Relaxed structures from a DFT study of OH adsorbed on Al/Co-terminated CoAl(110) precovered with 6.6 AlCl per nm²

They can include metastable forms and reference structures, such as a clean host or a free molecule. Learned potentials proposed many of the starting structures, and made any amorphous part.

A slab (Al38Cl6Co32HO), relaxed in rev-vdW-DF2 with the first 32 atoms held:
78
Lattice="9.8332 0 0 -3.2777 9.2708 0 0 0 22.5" pbc="T T F"
Al 0 0 6
Co 2.458 0 6
Al 4.917 0 6
Co 7.375 0 6
Co -0.819 2.318 6
Al 1.639 2.318 6
Co 4.097 2.318 6
Al 6.555 2.318 6
Al -1.639 4.635 6
Co 0.819 4.635 6
Al 3.278 4.635 6
Co 5.736 4.635 6
Co -2.458 6.953 6
Al 0 6.953 6
Co 2.458 6.953 6
Al 4.917 6.953 6
Co 0.819 1.159 8.007
Al 3.278 1.159 8.007
Co 5.736 1.159 8.007
Al 8.194 1.159 8.007
Al 0 3.477 8.007
Co 2.458 3.477 8.007
Al 4.917 3.477 8.007
Co 7.375 3.477 8.007
Co -0.819 5.794 8.007
Al 1.639 5.794 8.007
Co 4.097 5.794 8.007
Al 6.555 5.794 8.007
Al -1.639 8.112 8.007
Co 0.819 8.112 8.007
Al 3.278 8.112 8.007
Co 5.736 8.112 8.007
Co 2.457 0.001 9.986
Co -0.797 2.302 10.044
Al 1.643 2.322 10.038
Co 4.098 2.341 10.014
Al 6.566 2.329 10.006
Co 0.834 4.612 9.999
Al 3.289 4.63 10.037
Al 8.188 4.622 10.006
Al 4.926 6.944 10.037
Co 7.354 6.945 10.014
Al 0.005 6.955 9.978
Co 2.459 6.952 9.972
Al 1.638 9.266 9.978
Co 4.124 9.265 9.999
Al 6.552 9.266 10.038
Co 5.715 4.65 10.085
Al 3.313 1.134 11.936
Co 5.736 1.117 11.921
Co 7.475 3.406 11.936
Co -0.78 5.808 11.921
Al 1.623 5.815 11.922
Al -1.604 8.087 11.936
Al 3.252 8.12 11.922
Co 0.874 1.12 12.115
Al 8.169 1.144 12.11
Al 0.005 3.505 12.11
Co 4.03 5.842 12.095
Co 0.822 8.11 12.072
Al 4.972 3.416 12.178
Co 2.489 3.47 12.175
Al 6.631 5.763 12.177
Co 5.752 8.085 12.175
O 6.332 4.215 13.389
Al 5.017 0.141 13.887
Al -0.1 6.812 13.888
Al 1.848 2.163 14.03
Al 3.051 4.816 14.026
Al 4.671 7.107 14.025
Al -3.063 9.126 14.03
H 6.649 3.991 14.286
Cl 3.666 1.283 15.437
Cl 1.233 5.676 15.438
Cl -1.627 7.704 15.437
Cl 3.254 8.534 15.438
Cl 0.267 1.549 15.698
Cl 4.595 5.442 15.739

A slab (Al38Cl6Co32HO), relaxed in rev-vdW-DF2 with the first 32 atoms held:
78
Lattice="9.8332 0 0 -3.2777 9.2708 0 0 0 22.5" pbc="T T F"
Al 0 0 6
Co 2.458 0 6
Al 4.917 0 6
Co 7.375 0 6
Co -0.819 2.318 6
Al 1.639 2.318 6
Co 4.097 2.318 6
Al 6.555 2.318 6
Al -1.639 4.635 6
Co 0.819 4.635 6
Al 3.278 4.635 6
Co 5.736 4.635 6
Co -2.458 6.953 6
Al 0 6.953 6
Co 2.458 6.953 6
Al 4.917 6.953 6
Co 0.819 1.159 8.007
Al 3.278 1.159 8.007
Co 5.736 1.159 8.007
Al 8.194 1.159 8.007
Al 0 3.477 8.007
Co 2.458 3.477 8.007
Al 4.917 3.477 8.007
Co 7.375 3.477 8.007
Co -0.819 5.794 8.007
Al 1.639 5.794 8.007
Co 4.097 5.794 8.007
Al 6.555 5.794 8.007
Al -1.639 8.112 8.007
Co 0.819 8.112 8.007
Al 3.278 8.112 8.007
Co 5.736 8.112 8.007
Co 2.45 0.011 9.995
Al 4.933 0.02 10.028
Al 9.828 0.001 10.031
Co -0.803 2.294 9.991
Al 1.647 2.31 10.025
Al 6.542 2.3 10.022
Al -1.625 4.647 9.964
Co 0.829 4.633 9.979
Al 3.287 4.633 10.04
Co 5.712 4.62 10.024
Al 4.909 6.947 10.04
Al 0.004 6.952 9.983
Co 2.484 6.954 10.008
Co 7.371 6.951 9.984
Co 4.082 2.346 10.068
Co 4.106 9.256 10.05
Al 0 3.494 11.922
Co 7.453 3.521 11.879
Al 1.616 5.804 11.929
Al 6.585 5.771 11.938
Al -1.619 8.079 11.934
Co 0.802 8.08 11.944
Al 3.295 1.092 12.038
Co 5.82 1.155 12.026
Al 8.202 1.192 12.09
Co 2.422 3.487 12.105
Co -0.811 5.794 12.069
Al 3.231 8.128 12.125
Co 5.774 8.075 12.112
Co 0.824 1.141 12.151
Al 4.97 3.46 12.245
Co 4.097 5.778 12.177
O 5.362 2.294 13.645
Al 8.109 4.497 13.88
Al 0.094 7.09 13.9
Al 1.431 2.452 14.012
Al 3.03 4.777 14.031
Al 5.124 6.801 14.033
Al -3.082 9.111 14.026
H 4.694 1.952 14.269
Cl -0.418 3.331 15.412
Cl 6.571 5.374 15.414
Cl 1.607 6.177 15.444
Cl -1.256 8.228 15.437
Cl 2.944 3.062 15.732
Cl 5.182 8.492 15.693

A slab (Al38Cl6Co32HO), relaxed in rev-vdW-DF2 with the first 32 atoms held:
78
Lattice="9.8332 0 0 -3.2777 9.2708 0 0 0 22.5" pbc="T T F"
Al 0 0 6
Co 2.458 0 6
Al 4.917 0 6
Co 7.375 0 6
Co -0.819 2.318 6
Al 1.639 2.318 6
Co 4.097 2.318 6
Al 6.555 2.318 6
Al -1.639 4.635 6
Co 0.819 4.635 6
Al 3.278 4.635 6
Co 5.736 4.635 6
Co -2.458 6.953 6
Al 0 6.953 6
Co 2.458 6.953 6
Al 4.917 6.953 6
Co 0.819 1.159 8.007
Al 3.278 1.159 8.007
Co 5.736 1.159 8.007
Al 8.194 1.159 8.007
Al 0 3.477 8.007
Co 2.458 3.477 8.007
Al 4.917 3.477 8.007
Co 7.375 3.477 8.007
Co -0.819 5.794 8.007
Al 1.639 5.794 8.007
Co 4.097 5.794 8.007
Al 6.555 5.794 8.007
Al -1.639 8.112 8.007
Co 0.819 8.112 8.007
Al 3.278 8.112 8.007
Co 5.736 8.112 8.007
Al 9.826 0.002 10.049
Co -0.797 2.308 10.049
Al 1.64 2.32 10.025
Co 4.105 2.33 9.993
Al 6.566 2.325 10.003
Co 0.843 4.619 10.005
Al 3.298 4.63 10.018
Al 8.191 4.628 9.999
Co 2.453 6.944 9.984
Al 4.928 6.946 10.029
Al 0.001 6.956 9.986
Co 7.355 6.955 10.037
Co -0.839 9.269 10.007
Al 1.633 9.261 9.972
Co 4.123 9.26 9.996
Co 5.724 4.652 10.08
Al 3.319 1.144 11.923
Co 5.728 1.099 11.919
Co 7.485 3.42 11.929
Co -0.785 5.806 11.921
Al 3.247 8.117 11.914
Al 1.635 5.794 11.977
Al -1.639 8.11 11.998
Al 8.134 1.151 12.077
Al 5.001 3.389 12.147
Al 0.026 3.527 12.104
Co 2.542 3.454 12.078
Co 4.045 5.833 12.07
Co 0.803 8.106 12.066
Co 0.844 1.186 12.177
Al 6.626 5.765 12.183
Co 5.733 8.081 12.193
O 6.365 4.223 13.389
Al 4.993 0.118 13.883
Al -0.127 6.816 13.85
Al -0.004 0.029 14.005
Al 1.9 2.232 14.011
Al 3.23 4.681 13.961
Al 4.638 7.078 14.018
H 6.721 4.018 14.275
Cl 3.579 1.171 15.414
Cl 3.109 8.362 15.427
Cl 1.675 3.896 15.62
Cl 4.699 5.47 15.719
Cl -0.485 6.838 15.944
Cl -0.041 0.266 16.13

A slab (Al38Cl6Co32HO), relaxed in rev-vdW-DF2 with the first 32 atoms held:
78
Lattice="9.8332 0 0 -3.2777 9.2708 0 0 0 22.5" pbc="T T F"
Al 0 0 6
Co 2.458 0 6
Al 4.917 0 6
Co 7.375 0 6
Co -0.819 2.318 6
Al 1.639 2.318 6
Co 4.097 2.318 6
Al 6.555 2.318 6
Al -1.639 4.635 6
Co 0.819 4.635 6
Al 3.278 4.635 6
Co 5.736 4.635 6
Co -2.458 6.953 6
Al 0 6.953 6
Co 2.458 6.953 6
Al 4.917 6.953 6
Co 0.819 1.159 8.007
Al 3.278 1.159 8.007
Co 5.736 1.159 8.007
Al 8.194 1.159 8.007
Al 0 3.477 8.007
Co 2.458 3.477 8.007
Al 4.917 3.477 8.007
Co 7.375 3.477 8.007
Co -0.819 5.794 8.007
Al 1.639 5.794 8.007
Co 4.097 5.794 8.007
Al 6.555 5.794 8.007
Al -1.639 8.112 8.007
Co 0.819 8.112 8.007
Al 3.278 8.112 8.007
Co 5.736 8.112 8.007
Al -0.002 0.01 10.028
Co 2.457 0.02 10.02
Al 4.923 0.001 9.999
Al 1.629 2.324 10.022
Co 4.077 2.335 10.031
Al 6.534 2.296 10.018
Co 9.009 2.299 10
Co 0.811 4.65 9.989
Al 3.277 4.636 10.032
Co 5.705 4.627 10.006
Al 8.187 4.64 9.977
Al 4.928 6.942 10.011
Co -2.452 6.963 9.993
Al 0.007 6.971 10.013
Co 2.484 6.966 10.042
Co 4.119 9.244 10.047
Al -0.039 3.501 11.927
Co 7.382 3.504 11.938
Al 1.594 5.809 11.94
Al 6.571 5.776 11.923
Al -1.626 8.112 11.946
Co 5.614 1.142 11.973
Al 3.219 1.214 12.059
Al 8.14 1.221 12.066
Al 4.961 3.44 12.115
Co 2.395 3.522 12.11
Co -0.84 5.791 12.08
Co 4.101 5.769 12.147
Al 3.388 8.065 12.059
Co 5.79 8.093 12.103
Co 0.781 8.161 12.073
Co 0.788 1.18 12.153
O 2.313 8.853 13.323
Al 8.051 4.451 13.906
Al 1.408 2.486 14.029
Al 3.086 4.774 14.013
Al 5.139 6.785 14.016
Al -0.119 6.933 13.954
Al -3.136 9.159 14.018
H 2.336 8.889 14.296
Cl 1.586 6.319 15.395
Cl -0.397 3.384 15.456
Cl 6.549 5.39 15.451
Cl -1.306 8.248 15.454
Cl 2.978 3.141 15.71
Cl 5.109 8.499 15.677

A slab (Al38Cl6Co32), relaxed in rev-vdW-DF2 with the first 32 atoms held:
76
Lattice="9.8332 0 0 -3.2777 9.2708 0 0 0 22.5" pbc="T T F"
Al 0 0 6
Co 2.458 0 6
Al 4.917 0 6
Co 7.375 0 6
Co -0.819 2.318 6
Al 1.639 2.318 6
Co 4.097 2.318 6
Al 6.555 2.318 6
Al -1.639 4.635 6
Co 0.819 4.635 6
Al 3.278 4.635 6
Co 5.736 4.635 6
Co -2.458 6.953 6
Al 0 6.953 6
Co 2.458 6.953 6
Al 4.917 6.953 6
Co 0.819 1.159 8.007
Al 3.278 1.159 8.007
Co 5.736 1.159 8.007
Al 8.194 1.159 8.007
Al 0 3.477 8.007
Co 2.458 3.477 8.007
Al 4.917 3.477 8.007
Co 7.375 3.477 8.007
Co -0.819 5.794 8.007
Al 1.639 5.794 8.007
Co 4.097 5.794 8.007
Al 6.555 5.794 8.007
Al -1.639 8.112 8.007
Co 0.819 8.112 8.007
Al 3.278 8.112 8.007
Co 5.736 8.112 8.007
Co 2.456 0.002 9.985
Al 4.917 0.001 9.991
Co 7.398 0.002 10.008
Al 9.825 0.002 10.037
Co -0.792 2.299 10.031
Al 1.635 2.325 10.037
Co 4.091 2.341 10.008
Al 6.567 2.334 10.009
Co 0.825 4.613 10.008
Al 3.281 4.629 10.037
Al 8.182 4.619 10.009
Co 5.708 4.655 10.031
Al -0.001 6.953 9.991
Co 2.46 6.952 9.985
Al 4.923 6.952 10.037
Co 7.351 6.952 10.008
Al 3.298 1.141 11.937
Co 5.724 1.143 11.949
Co 7.374 3.477 11.948
Co -0.808 5.811 11.949
Al 1.617 5.813 11.937
Al -1.615 8.098 11.937
Al 3.252 8.126 11.937
Co 0.851 1.136 12.112
Al 8.142 1.193 12.124
Al 4.965 3.439 12.124
Al -0.05 3.515 12.124
Co 4.064 5.818 12.112
Al 6.607 5.761 12.124
Co 0.819 8.112 12.082
Co 2.458 3.477 12.163
Co 5.735 8.112 12.163
Al 5.015 0.141 13.907
Al -0.101 6.813 13.908
Al 1.833 2.171 14.029
Al 3.081 4.783 14.03
Al 4.712 7.089 14.03
Al -3.075 9.137 14.03
Cl 3.661 1.281 15.433
Cl 1.252 5.674 15.433
Cl -1.626 7.71 15.433
Cl 3.262 8.516 15.434
Cl 0.267 1.549 15.696
Cl 4.645 5.407 15.697
